Calculated properties

transition-state theory on r2SCAN+rVV10 (no better than guessing on published processes) gives the initial uptake of HfCl4 after the inhibitor acetic acid (100 Pa; a layer with a one-molecule gap in each cell wherever it stays) on H-passivated Si(100)-2×1 surface (one H per dimer atom) relative to amorphous SiO2 with 4.1 OH groups per nm² (precursor pressure of 10 Pa) (remark: this method missed its lab check on sticking probabilities; first steps on ideal surfaces, not a film's selectivity; one patch of a glass that a learned potential made; the limits are for a further step that takes 1 s or no time; the slab has a lower form; this approach missed its lab check on selectivity; uptake on SiO2 may be too low) a lower limit of log10 of the uptake rate on H-terminated Si over that on SiO2 (150 °C) of -20.1, a lower limit of log10 of the uptake rate on H-terminated Si over that on SiO2 (250 °C) of -16.9, a upper limit of log10 of the uptake rate on H-terminated Si over that on SiO2 (150 °C) of -13.7 and a upper limit of log10 of the uptake rate on H-terminated Si over that on SiO2 (250 °C) of -11.7.